First-principles data

formula & case & theory & defect formation energy [eV] \\
\hline
gallium(III) nitride (GaN) & neutral H interstitial, Ga-rich case, periodic cell with 36 atoms & PET-OMat-S (machine-learned potential) & 1.49 \\